Computed values

* trigonal sodium zinc scandium chloride NaZnScCl6 (space group P-31c): HSE calculated VBM–CBM gap 5.33 eV
* tetragonal zinc arsenide ZnAs2 (space group I4122): HSE calculated VBM–CBM gap 1.07 eV; vs observed: ZnAs2 (P21/c): band gap = 0.92 eV
* BaCuZnGe2 (space group I-4m2): r²SCAN calculated VBM–CBM gap 0.00 eV
* triclinic C6H16Cl4N2O4Pd (space group P-1): HSE calculated VBM–CBM gap 3.56 eV
* tetragonal Ca-Pd compound CaPd4 (space group I4/m): r²SCAN calculated VBM–CBM gap 0.00 eV
* orthorhombic yttrium copper sulfide Y3CuS2 (space group Immm): HSE calculated VBM–CBM gap 0.00 eV
* trigonal strontium chromium vanadium oxide Sr3CrV2O9 (space group P-3m1): r²SCAN+U calculated VBM–CBM gap 0.00 eV
* BaYF5 (space group C2/c): HSE calculated VBM–CBM gap 8.48 eV
* SrCrCuAs2 (space group I-4m2): r²SCAN calculated VBM–CBM gap 0.00 eV
* NdRu4P12 (space group Im-3): r²SCAN (remark: 4f levels left out) calculated VBM–CBM gap 0.00 eV
* CeAmPo6 (space group Amm2): r²SCAN+rVV10 calculated VBM–CBM gap 0.00 eV
* Na3CeHo2S6 (space group C2/m): HSE (remark: 4f levels left out) calculated VBM–CBM gap 2.94 eV
* orthorhombic Cs2LiAsS4 (space group Cmc21): HSE calculated VBM–CBM gap 2.99 eV
* triclinic sodium silver palladium bromide Na2AgPdBr6 (space group P1): HSE calculated VBM–CBM gap 0.00 eV
* tetragonal Y-Rh-In compound Y3Rh4In (space group P4/mmm): r²SCAN calculated VBM–CBM gap 0.00 eV
* rhombohedral gallium vanadium fluoride GaVF6 (space group R-3): HSE calculated VBM–CBM gap 3.74 eV